Q: What does r²SCAN give for BeZn2SrO4 in I-42m?
A: The LTC in the direction of easiest heat flow at 300 K from the phonon Boltzmann equation at the r2SCAN level is 8.30 W/m·K.